Calculated properties

CuTmO3 in Pnma, #62 | r2SCAN+U (remark: 4f levels left out) | calculated least direct gap 1.24 eV
La2Ca2O5 in C2/m, #12 | DFT (r2SCAN) | density 4.69 g/cm³ | energy above competing phases 185 meV/atom | cohesive energy 6.21 eV/atom
MnInAl2 in P4/nmm | DFT (r2SCAN) | density 5.31 g/cm³ | energy above competing phases 22 meV/atom | cohesive energy 3.38 eV/atom | states at Fermi level 0.38 per eV per atom
Sr2TaWO6 in I4/m | DFT (r2SCAN) | density 8.14 g/cm³ | energy above competing phases 146 meV/atom | cohesive energy 6.53 eV/atom
Nb7O8 in Cmmm | r2SCANh | calculated band gap 0.00 eV
ThTi6N2 in P1 | DFT (r2SCAN) | energy of formation -0.92 eV per atom
BaGeO6S in P2_1, #4 | DFT (r2SCAN) | volume 13.9 Å³ per atom
AlWMn2 in Fm-3m, #225 | DFT (r2SCAN) | density 9.34 g/cm³ | energy above competing phases 93 meV/atom | cohesive energy 4.58 eV/atom | states at Fermi level 0.38 per eV per atom
MnBiCsCl6 in P312, #149 | r2SCAN+U+rVV10 | bulk modulus 17 GPa
ScSb3S6 in C2/m, #12 | r2SCAN+rVV10 | energy of formation -0.71 eV per atom
Mn2Co4SiP in P4/mmm, (112) surface | DFT (r2SCAN) | work function 4.53 eV
ordered Cs2Te0.25Se0.75 in Pm-3m, #221 | DFT (r2SCAN) | density 3.76 g/cm³ | energy above competing phases 5 meV/atom | cohesive energy 2.54 eV/atom
ScLaSr3N4 in P-1, #2 | r2SCAN+rVV10 | density 4.83 g/cm³ | energy above competing phases 24 meV/atom | cohesive energy 4.95 eV/atom
Ba2RuNbO6 in Pm-3m, double counting: fixed, bands: pbesol, kelvin: 600 | PBEsol+DMFT at 600 K with a fixed double counting, paramagnetic | paramagnet's gap by DMFT 0.0 eV | mass enhancement by DMFT 2.01 | electronic heat capacity coefficient γ by DMFT, per formula unit 17.5 mJ/(mol K²) | paramagnet's largest lasting local moment along one axis by DMFT 0.73 μB | largest instantaneous local moment along one axis by DMFT 1.55 μB
BiSc2Te(011) surface in Pbcm, #57 | DFT (r2SCAN) | work function 3.55 eV
PbHgCs2 in Cmcm, #63, start: r²SCAN | G0W0@r2SCAN | least direct gap by G0W0 from r2SCAN 0.79 eV | excess of the least direct gap over the band gap by G0W0 from r2SCAN 0.00 eV
ZrGe2N4 in R-3, #148 | DFT (r2SCAN) | energy of formation -0.61 eV per atom
Th2MnFeCo2Si4 in P-4m2 | DFT (r2SCAN) (remark: the magnetic order is undecided) | net moment 0.29 μB per atom
ReNbBiO6(010) surface in P2_1, #4 | DFT (r2SCAN) | surface energy 1.02 J/m²
Bi3SnPt4HfY3 in P-43m, #215 | DFT (r2SCAN) | volume 24.2 Å³ per atom
Sr5GeAs2 in C2/c, #15, spin-restricted | DFT (r2SCAN) | volume 33.5 Å³ per atom
PoTeSe in P212121 | rev-vdW-DF2 | net moment 0.00 μB per atom
ScSiSe in P-3m1, #164 | r2SCAN+rVV10 | shear modulus 17 GPa | Young's modulus 46 GPa
GaTaO2 in Pmm2 | DFT (r2SCAN) | density 7.83 g/cm³ | energy above competing phases 42 meV/atom | cohesive energy 6.28 eV/atom | states at Fermi level 0.08 per eV per atom